Simulation summary

## a-HfO2 (6.7 OH/nm²), surface O atom (bonded to 3 Hf; 3.4 Å below the surface's top heavy atom; one of 6 alike)
r²SCAN+rVV10 results
remark: one small patch, and a learned potential made the glass
minimum O–Hf bond length: 1.99 Å
d_max(O–Hf): 2.20 Å